Computed values

Within r2SCAN+rVV10, sphalerite-type AlN with B and Y occupying 16.7% and 16.7% of the cation sublattice, respectively (cell and ions relaxed to zero stress, single Al32B8Y8N48 SQS cell) is found to have a mean Bader charge of Al of 2.48 e, a mean Bader charge of Y of 1.98 e, a mean Bader charge of B of 2.21 e and a mean Bader charge of N of -2.35 e.
Pca2₁ ZrO2 with 3.12% Al on cation sites and 1.56% F on anion sites (cell and ions relaxed to zero stress, single Zr31AlO63F SQS cell) was studied in r2SCAN+rVV10, where its mean Bader charge of Al equals 2.60 e, its mean Bader charge of Zr equals 2.69 e, its mean Bader charge of O equals -1.35 e and its mean Bader charge of F equals -0.88 e.